crystal	space group	theory	formation energy [eV/atom]
Ba2Sr2ZnCd	Amm2	HSE06	-0.2
tetragonal Zr4Au	I4/mmm	r2SCAN	-0.3
Ta4RuCo	I422	r2SCAN	-0.2
orthorhombic ordered Si0.5Ge0.125Sn0.375	Amm2	r²SCAN+rVV10	0.1